Simulation summary

Compound; System; Functional; Remark; Binding energy relative to the solute's most stable bulk Mo site, negative when bound [eV]
C interstitial at the asymmetric Σ75 (3 -4 0)/(2 -11 10) grain boundary in bcc Mo (52.2°); site ranked 2 of 140 from the most stable by a learned potential, 0.67 solute atoms per nm²; DFT (r2SCAN); not checked against measurements; -2.21